Simulation summary

OH-terminated amorphous SiO₂ (4.1 OH nm⁻²), O atom (in C2F3O2; bonded to C; accepting an H bond from O) of the adsorbed product of the step OH* + CF3COOH → O2CCF3* + H2O, coverage 0.69 × 10¹⁴ cm⁻² by r2SCAN+rVV10 (remark: one small patch, and a learned potential made the glass; the surface is metastable, as it has a lower form; the product may have lower forms) -> O–C bond length 1.20 Å, acceptor···H separation in the H bond accepted from O–H 1.80 Å, height relative to the topmost heavy atom of the surface before adsorption -0.3 Å